crystal & space group & system & functional & B$_0$ [GPa] & observed \\
\hline
PbMgSSe & R3m, #160 & - & SevenNet-l3i5 (machine-learned potential) & 53 & - \\
4H-SiC & - & started as P63mc & GFN1-xTB (tight binding) & 204 & bulk modulus 220 GPa (4H, 300 K, adiabatic, from measured elastic constants) \\
KInSn & F-43m, #216 & - & PET-MAD-S 1.6 (machine-learned potential) & 26 & - \\
NbAsO$_5$ & P4/nmm, #129 & - & PBEsol & 105 & - \\
CdZn$_3$Se$_4$ & P-43m, #215 & - & PBEsol & 61 & - \\
B$_2$NP & P3m1, #156 & - & GFN1-xTB (tight binding) & 218 & - \\
HfCrAlC & P63mc & - & PET-OMat-S (machine-learned potential) & 142 & - \\
BaTaO$_3$ & Pm-3m, #221 & - & PBE & 178 & - \\